Calculated properties

## single O vacancy in the near-interface region of an amorphous SiO$_2$/(010)-oriented β-Ga$_2$O$_3$ structure, mixed Ga/Si coordination (2 Ga, 1 Si), 0.4 Å inside a-SiO$_2$ from interface 1
TASK results
remark: one site in one model; not converged with the cell's size; the same calculation in HSE06 missed its lab check
Fermi-level position of the +2/0 charge-state crossover above the β-Ga$_2$O$_3$ VBM: 2.41 eV

## Ga vacancy near the interface of amorphous Al2O3 on β-Ga2O3(-201), depth 2.3 Å in β-Ga$_2$O$_3$ (from interface 1)
HISS results
remark: one site in one model; a metastable level in HSE06; includes a wider rearrangement of the stack; the same calculation in HSE06 missed its lab check
Fermi-level position of the +1/0 charge-state crossover above the β-Ga$_2$O$_3$ VBM: 2.31 eV
Fermi-level position of the 0/-1 charge-state crossover above the β-Ga$_2$O$_3$ VBM: 1.74 eV